{"formula": "C1 Pb1 Th2", "sg": "R-3m, rhombohedral", "xc": "DFT-r2SCAN", "calculated density [g/cm^3]": 11.09, "energy relative to the most stable decomposition products [meV/atom]": 8, "atomisation energy per atom [eV atom⁻¹]": 6.07, "DOS at the Fermi level [per eV per atom]": 0.50}
{"formula": "La1 S6 Y3", "sg": "P21/m, monoclinic", "xc": "phonons at Γ and the response to a field (r²SCAN+rVV10)", "static relative permittivity supplied to AMSET": 15.2, "effective polar-optical-phonon (POP) energy [meV]": 40}